The (001) face of tetragonal Sr2CoOsO6 (outermost layer CoOsO4, subsurface Sr2O2) was studied in r2SCAN, where its work function φ equals 4.87 eV.

Within r2SCAN+rVV10 with HSE06 band edges, Ba-site K in BaYCuTe2Se (space group Cmcm) is found to have a (−/0) defect level above the top of the valence band of 0.03 eV and a (−/0) defect level below the bottom of the conduction band of 1.24 eV.

La3RhO6 (space group R-3) was studied in r2SCAN, where its formation energy from the elements equals -2.98 eV/atom.

Within r2SCAN with HSE06 band edges, a Ba-on-Zn antisite defect in BaZn2Si2O7 (space group Cmcm) is found to have a 300 K emission peak width (FWHM) for capture of a CBM electron by the +1 charge state of 0.77 eV.

Within r2SCAN, the (001) face of MgNb2O6 (space group P42/mnm) (outermost layer a half-occupied layer of MgO2, subsurface NbO2) is found to have a surface energy γ of 1.39 J/m^2.

Within r2SCAN, the (11-1) face of Ca2V2O7(O2) (space group C2/c) (outermost layer Ca, subsurface 2 O, from the bulk band edges) is found to have an ionization energy of 5.97 eV.

Mg-site Ni in anti-bixbyite Mg3P2 was studied in r2SCAN with HSE06 band edges (remark: further charges may be stable), where its number of unpaired electrons (q = +1) equals 3, its number of unpaired electrons (q = 0) equals 2 and its number of unpaired electrons (q = -1) equals 1.

O-site N in Ti3W(PO4)6 (space group R3) (9b (0.18, 0.72, 0.83)) was studied in r2SCAN with HSE06 band edges, where its PL band width W(300 K) for hole capture by the -1 state equals 0.74 eV.

Within r2SCAN, a neutral vacant vanadium site in Ca2V2O7 (space group P-1) (Wyckoff position 2i (0.22, 0.95, 0.34), V-rich limit) is found to have a formation energy without structural relaxation of 16.70 eV and a change in total magnetization of 1 μB.

O-site N in BaCa2MgSi2O8 (space group P-3) (6g (0.12, 0.35, 0.68)) was studied in r2SCAN with HSE06 band edges, where its (0/+) defect level above the top of the valence band equals 1.35 eV, its (0/+) defect level below the bottom of the conduction band equals 5.59 eV, its (−/0) defect level above the top of the valence band equals 2.59 eV and its (−/0) defect level below the bottom of the conduction band equals 4.34 eV.

Within r2SCAN with HSE06 band edges, O-site N in orthorhombic LaGaO3 (space group Pnma) (8d: 0.23, 0.54, 0.73) is found to have a ZPL energy for electron capture by the 0 charge state of 3.35 eV, a reorganisation energy λ for electron capture by a centre of charge 0 of 0.93 eV, an average phonon energy for electron capture in charge state 0 of 53 meV, a Huang–Rhys factor S (lower bound, electron capture, q = 0) of 17.4, a classical barrier for nonradiative electron capture in the 0 charge state of 1.58 eV and an emission peak energy for radiative electron capture in charge state 0 of 2.42 eV.

Al on Ge's site in cristobalite-like GeSe2 (space group I-42d) (in the growth that favours it most) was studied in r2SCAN+rVV10 with HSE06 band edges (remark: further charges may be stable), where its formation energy at the VBM for charge state +1 equals 0.91 eV, its formation energy at the VBM for charge state 0 equals 0.84 eV and its formation energy at the VBM for charge state -1 equals 1.22 eV.

Within r2SCAN+U, the (100) face of columbite CoNb2O6 (outermost layer a half-occupied layer of Co, subsurface O) is found to have an out-of-plane displacement of outer cobalt atoms (positive away from the slab centre) of -0.55 angstrom.

Interstitial Rb in Rb2Pt(CN)4 (space group Imma) (in equilibrium with the phases into which the crystal would decompose) was studied in r2SCAN with HSE06 band edges (remark: further charges may be stable), where its formation energy at the VBM for charge state +1 equals -3.12 eV.

A self-trapped hole (STH) in Ca3InP3 (space group Pnma) was studied in r2SCAN (remark: no self-trapped carrier was found), where its polaron stabilization energy equals 0.00 eV.

The Rb self-interstitial in RbCdCl3 (space group Pnma) (in the growth environment that most promotes this defect) was studied in r2SCAN+rVV10 with HSE06 band edges (remark: further charges may be stable), where its formation energy ΔEf with the Fermi level at the center of the bandgap equals 2.00 eV.